Calculated properties

1. ThGeSe in I4/mmm: DFT-HSE06 calculated band gap 0.00 eV
2. zinc-blende MgSe in F-43m: DFT-r2SCAN calculated band gap 3.34 eV [measured: band gap 4.05 eV (zinc blende, 300 K)]